| compound | symmetry | functional | result |
|---|---|---|---|
| monoclinic InNbF8 | P2/c | r2SCAN+rVV10 | enthalpy of formation -3.13 eV atom⁻¹ |
| tetragonal Ni4Pd11ZnSe2 | P4/mmm | r2SCAN | shear elastic modulus 47 GPa; Young's modulus 128 GPa |
| GaTi8N4 | I4/m | r2SCAN | net magnetization 0.00 μ_B/atom |
| cubic Sc4CoPd3Sb4 | P-43m | r2SCAN | compression modulus 107 GPa |